Simulation summary

Calculations on Ir2Mg (P63/mmc, hexagonal) with DFT-r2SCAN yield a formation enthalpy of -0.32 eV per atom.

Calculations on KTiCl3 (P1) with r2SCAN+U+rVV10 yield a formation enthalpy of -2.03 eV per atom.

Calculations on Mo11W5 (Pm, monoclinic) with DFT-r2SCAN yield a formation enthalpy of 0.00 eV per atom.

Calculations on TiBeCs2Te4 (Fddd, orthorhombic) with r2SCAN+rVV10 yield a formation enthalpy of -0.98 eV per atom.

Calculations on ZnAg2I3Br (Pmn21, orthorhombic) with r2SCAN+rVV10 yield a formation enthalpy of -0.49 eV per atom.

Calculations on Cd2LiCsCl6 (C2/c, monoclinic) with r2SCAN+rVV10 yield a formation enthalpy of -1.67 eV per atom.

With r2SCAN+U, we obtain for CoMg6CuO8 (P4/mmm, tetragonal) a formation enthalpy of -2.53 eV per atom.

Calculations on Sn2ScLa2 (P4/mbm, tetragonal) with DFT-r2SCAN yield a formation enthalpy of -0.82 eV per atom.

Calculations on Nb2Co (I4/mcm) with DFT-r2SCAN yield a formation enthalpy of -0.09 eV per atom.

With DFT-r2SCAN, we obtain for Ni2LaGe (P63/mmc, hexagonal) a formation enthalpy of -0.56 eV per atom.

With DFT-r2SCAN, we obtain for SnRh2La5 (I4/mcm, tetragonal) a formation enthalpy of -0.72 eV per atom.

Calculations on AlSrSi5O2N7 (P1, triclinic) with DFT-r2SCAN yield a formation enthalpy of -1.75 eV per atom.

With r2SCAN+U, we obtain for Ta2Mn2O7 (C2/m, monoclinic) a formation enthalpy of -2.76 eV per atom.

Calculations on PdAgZn14 (P4/mmm) with DFT-r2SCAN yield a formation enthalpy of -0.07 eV per atom.

With DFT-r2SCAN, we obtain for Sn3Co2Fe (Pmma, orthorhombic) a formation enthalpy of 0.07 eV per atom.

With DFT-r2SCAN, we obtain for Ga2Zn2Ag3 (C2/m, monoclinic) a formation enthalpy of 0.02 eV per atom.

With DFT-r2SCAN, we obtain for Sc3NiAl2 (P4/mmm) a formation enthalpy of -0.47 eV per atom.

Calculations on Mn5Ge3 (C2/c) with DFT-r2SCAN yield a formation enthalpy of -0.13 eV per atom.

With DFT-r2SCAN, we obtain for BaSrZn2SnSi (P3m1) a formation enthalpy of -0.54 eV per atom.

Calculations on Mg2BaLi2Si2 (R-3m, rhombohedral) with DFT-r2SCAN yield a formation enthalpy of -0.37 eV per atom.

With r2SCAN+rVV10, we obtain for PtTa2Se7 (C2/m, monoclinic) a formation enthalpy of -0.72 eV per atom.

With DFT-r2SCAN, we obtain for ScCo2Si4 (Pnma) a formation enthalpy of -0.56 eV per atom.

Calculations on NpURb2N4 (P2/m, monoclinic) with DFT-r2SCAN yield a formation enthalpy of -1.11 eV per atom.

With DFT-r2SCAN, we obtain for Al4Cu2Y (Pnma, orthorhombic) a formation enthalpy of -0.40 eV per atom.